DFT results

Calculations on the (100) surface of Fe3Co [P4/nmm] (8.4 Å film) with PBEsol yield a surface energy of 3.0 J/m2.
Calculations on the TaMgGe (0 0 1) surface [P4/nmm, no. 129] (14.0 Å film) with HSE06 (remark: doubtful: it includes the strain energy of another functional's geometry) yield a surface energy of 0.9 J/m2.
Calculations on the RhCs₄O₄ (1 0 0) surface [I4/m, no. 87] (4.3 Å film) with HSE06 (remark: not the ground state) yield a surface energy of 0.3 J/m2.
With HSE06, we obtain for the AgPdZr (112̄0) surface [P6₃/mmc, no. 194] (4.7 Å film) (remark: doubtful: it includes the strain energy of another functional's geometry) a surface energy of 1.3 J/m2.
Calculations on the ZnZr₂N (1 0 0) surface [Cmcm, no. 63] (4.9 Å film) with r2SCAN yield a surface energy of 2.1 J/m2.
Calculations on the (110) surface of SrLaCoH6 [F-43m] (10.3 Å film) with PET-OMat-S (machine-learned potential) yield a surface energy of 0.6 J/m2.
With r2SCAN, we obtain for the Ta₂CN (1 1 0) surface [Cmc2₁, no. 36] (4.1 Å film) a surface energy of 2.8 J/m2.
Calculations on the RhTa₈ (1 1 0) surface [I4/mmm, no. 139] (13.6 Å film) with LDA (remark: doubtful: it includes the strain energy of another functional's geometry) yield a surface energy of 3.2 J/m2.